HfK₂O₆Ta [Fm-3m, No. 225], strontium dopant on a potassium site (Sr_K), substituted fraction x = 1/8 by DFT-r2SCAN -> density of states within about 0.4 eV of the Fermi level 0.420 states/eV per atom
S₆Sc₅Y [C2/m, No. 12], neutral missing scandium atom (V_Sc) (site 1 of 3), 36-site supercell by DFT-PBEsol -> density of states within about 0.4 eV of the Fermi level 0.471 states/eV per atom
AgAl₃Ge₂Sc₃ [P31m, No. 157], neutral aluminum-on-scandium antisite (Al_Sc), 27-site supercell by AM05 -> density of states within about 0.4 eV of the Fermi level 0.497 states/eV per atom
Ca₂LaMg₃ [P4/mmm, No. 123], neutral magnesium-on-lanthanum antisite (Mg_La), 72-site supercell by DFT-r2SCAN -> density of states within about 0.4 eV of the Fermi level 0.862 states/eV per atom